r2SCAN meta-GGA gives the complex formed by La replacing Hf and B replacing Si (La_Hf–B_Si) in zircon-type HfSiO4 (most stable geometry for each charge state) (remark: the pair may not be bound; not checked against measurements) a min eig(Pij), elastic dipole tensor, q = -2, EF − E_VBM = 0 (positive for expansion) of 15.7 eV, an intermediate principal double-force moment of the defect (elastic dipole, positive = expansive), charge -2, Fermi level at the top of the valence band of 18.2 eV and a largest eigenvalue of the defect force-dipole tensor at charge -2, with the Fermi level at the valence band edge (positive when the defect expands the lattice) of 18.6 eV.